Computed values

compound & case & functional & remark & thermodynamic threshold (T = 0 K) [eV] \\
\hline
gas-phase dissociative electron attachment e⁻ + BCl2(NHMe) → BCl(NHMe) + Cl⁻ & - & CCSD(T)//ωB97X-D3(BJ) & not checked against measurements & 1.63 \\
the gas-phase ion-pair formation e⁻ + BCl(PH3) → BCl⁻ + PH3⁺ + e⁻ & - & CCSD(T)//ωB97X-D3(BJ) & not checked against measurements; a ground state's spin is unsure; the neutral has a lower form & 9.94 \\
H atom elimination upon electron attachment to isolated CH2FCH2 yielding CH2FCH⁻ as fragments held weakly together & parent molecule: 2-fluoroethyl radical & r2SCAN-D4//ωB97X-D3(BJ) & not checked against measurements & 2.54 \\
reaction SiF(OH)3(g) + e⁻ → SiF(OH)2(g) + OH⁺(g) + 2e⁻ & - & PBE0-D3(BJ)//ωB97X-D3(BJ) & not checked against measurements & 18.59 \\
gas-phase dissociative ionization e⁻ + Zr(OEt)2 → Zr(OEt) + OEt⁺ (rearranged) + 2 e⁻ & - & ωB97M-V//ωB97X-D3(BJ) & not checked against measurements; a ground state's spin is unsure; spin-contaminated & 11.11 \\
gas-phase dissociative electron attachment e⁻ + n-C3F7OCF=CF2 → CF3CFCF2OCFCF2⁻ (rearranged) + F & parent molecule: perfluoro(propyl vinyl ether) & ωB97M-V//ωB97X-D3(BJ) & not checked against measurements & 1.34 \\
gas-phase dissociative ionization e⁻ + Cu(NMe2)2 → Cu(NMe2) + NMe2⁺ + 2 e⁻ & - & B2GP-PLYP-D3(BJ)//ωB97X-D3(BJ) & not checked against measurements; a ground state's spin is unsure; the ion is taken intact, though it has a lower isomer & 10.68 \\
gas-phase ion-pair formation e⁻ + Mo(allyl) → Mo⁺ + allyl⁻ + e⁻ & - & PBE0-D3(BJ)//ωB97X-D3(BJ) & not checked against measurements & 8.51 \\
the gas-phase dissociative ionization e⁻ + SnCl2(OH2) → SnCl2 + H2O⁺ + 2 e⁻ & - & PBE0-D3(BJ)//ωB97X-D3(BJ) & not checked against measurements & 13.04 \\
reaction SnH2(NH2)(g) + e⁻ → SnH2(g) + NH2⁻(g) & - & B2GP-PLYP-D3(BJ)//ωB97X-D3(BJ) & not checked against measurements & 1.41 \\
gas-phase dissociative electron attachment e⁻ + SnH(vinyl) → Sn(vinyl)⁻ + H & - & PBE0-D3(BJ)//ωB97X-D3(BJ) & not checked against measurements & 1.41 \\
gas-phase dissociative electron attachment e⁻ + IrMe2 → IrMe⁻ + CH3 & - & ωB97M-V//ωB97X-D3(BJ) & not checked against measurements & 1.63 \\
electron-induced heterolytic cleavage ClF4 → ClF3⁺ + F⁻ in the gas phase & - & CCSD(T)//ωB97X-D3(BJ) & not checked against measurements & 9.58 \\
gas-phase dissociative electron attachment e⁻ + GaH2(OtBu) → GaH2⁻ + OtBu & - & ωB97M-V//ωB97X-D3(BJ) & not checked against measurements & 2.85 \\
the gas-phase dissociative ionization e⁻ + Hf(MeCp)(NMe2) → Hf(MeCp)⁺ + NMe2 + 2 e⁻ & - & ωB97M-V//ωB97X-D3(BJ) & not checked against measurements; a ground state's spin is unsure; spin-contaminated & 9.73 \\
reaction IrCl(PF3)2(g) + e⁻ → IrCl(PF3)(g) + PF3⁺(g) + 2e⁻ & - & B2GP-PLYP-D3(BJ)//ωB97X-D3(BJ) & not checked against measurements; includes a large, rough spin-orbit shift & 14.17 \\
gas-phase dissociative electron attachment e⁻ + Si(NEt2)(OMe)3 → Si(OMe)3 + NEt2⁻ & - & B2GP-PLYP-D3(BJ)//ωB97X-D3(BJ) & not checked against measurements & 3.67 \\
I-atom loss on electron ionization of gaseous InHI2 (products: InHI⁺ + I + 2 e⁻) & - & CCSD(T)//ωB97X-D3(BJ) & not checked against measurements & 9.81 \\
gas-phase ion-pair formation e⁻ + Se(SiMe3) → Se⁻ + SiMe3⁺ + e⁻ & - & B2GP-PLYP-D3(BJ)//ωB97X-D3(BJ) & not checked against measurements & 7.66 \\
the gas-phase dissociative ionization e⁻ + AuMe(NH3) → AuMe + NH3⁺ + 2 e⁻ & - & PBE0-D3(BJ)//ωB97X-D3(BJ) & not checked against measurements & 11.28 \\
gas-phase dissociative ionization e⁻ + SiF3(OEt) → SiF2(OEt)⁺ + F + 2 e⁻ & - & r2SCAN-D4//ωB97X-D3(BJ) & not checked against measurements & 14.67 \\
electron-induced breakup of a free GeOI2 molecule into structurally rearranged GeOI⁺, a neutral iodine atom and 2 outgoing electrons & - & r2SCAN-D4//ωB97X-D3(BJ) & not checked against measurements & 10.48 \\
IrH + Cl⁻ channel of DEA to gaseous IrHCl & - & CCSD(T)//ωB97X-D3(BJ) & not checked against measurements & -0.20 \\
F atom elimination upon electron attachment to isolated HfF3(NH3) yielding HfF2(NH3)⁻ as fragments held weakly together & - & r2SCAN-D4//ωB97X-D3(BJ) & not checked against measurements & 6.78 \\